Task: estimate the DFT (LDA) result for layered hexagonal (held flat) ZnO with Be on 8.33% of the cation sites (clamped to the wurtzite phase's (0001) plane at -3% biaxial strain, one quasi-random Zn44Be4O48 cell) (remark: not checked against measurements).
Answer: energy relative to the wurtzite film 358.3 meV per formula unit

Task: estimate the DFT (r2SCAN) result for layered hexagonal GaN co-doped with 16.7 cat% Zn and 16.7 cat% Si, held flat (Ga$_{32}$Zn$_8$Si$_8$N$_{48}$ SQS supercell, one configuration, coherent with wurtzite (0001) at 0% biaxial strain) (remark: not checked against measurements).
Answer: energy relative to the wurtzite film 553.3 meV per formula unit